Simulation summary

fourth intermediate in the aqueous cleavage of the Si-N bond of Si(NH2)2(OH)-N(SiH3)2 (a cluster model of silicon nitride) by HF2⁻ with NH4⁺, 3 further explicit waters, etchant at 1 mol/L, its parts already together, associative path; at this point: adduct by ωB97M-V/SMD//B3LYP-D4 → Si-N Wiberg bond order (bond to the leaving group) 0.57, intrinsic atomic orbital charge on the central Si 1.80 e, intrinsic atomic orbital charge on the leaving N -1.32 e
the second transition state in the aqueous cleavage of the Si-N bond of Si(NH2)3-NH2 (a cluster model of silicon nitride) by H2F3⁻, 3 further explicit waters, etchant at 1 mol/L, associative path; at this point: 2 H transfers by ωB97M-V/SMD//B3LYP-D4 → Si-N Wiberg bond order (bond to the leaving group) 0.83, intrinsic atomic orbital charge on the central Si 1.77 e, intrinsic atomic orbital charge on the leaving N -1.04 e
silicon nitride cluster Si(OH)3-NHSiH3, first transition state of aqueous Si-N bond cleavage by acid hydrolysis with H3O⁺, 4 further explicit waters, etchant at 1 mol/L, associative path; at this point: Si-O forms by ωB97M-V/SMD//B3LYP-D4 → Si-N Wiberg bond order (bond to the leaving group) 0.49, intrinsic atomic orbital charge on the central Si 1.88 e, intrinsic atomic orbital charge on the leaving N -0.94 e, Si-O Wiberg bond order (forming bond) 0.20
TS3, Si-N scission of SiF3-NHCH3 (SiCN cluster) by HF + H3O⁺, aqueous, 3 further explicit waters, etchant at 1 mol/L, its parts already together, associative path; at this point: Si-N breaks and H transfer by ωB97M-V/SMD//B3LYP-D4 → Si-N Wiberg bond order (bond to the leaving group) 0.12, intrinsic atomic orbital charge on the central Si 2.05 e, intrinsic atomic orbital charge on the leaving N -0.68 e